First-principles data

According to PET-OMat-S (machine-learned potential), Cd4HgSe5 (cadmium mercury selenide) in R3m has a lowest ω_opt(Γ) (< 0 if imaginary) of 20.12 cm-1. At the GGA-PBE level, RuNiSi4 (ruthenium nickel silicide) in C2/m shows a cell length a of 12.56 Å, a lattice parameter b of 3.840 Å, a c-axis length of 7.005 Å, a density of 5.370 g/cm³, an average nearest-neighbor distance ⟨d_NN⟩ of 2.345 Å and a cell angle beta (conventional cell) of 95.22 degrees.